Calculated properties

[r2SCAN, on the structure from r2SCANh, of the electrons alone, at long wavelengths] KCuHf(CN2)3 (P63): refractive index from the r2SCAN meta-GGA = 2.151, r2SCAN birefringence = 0.361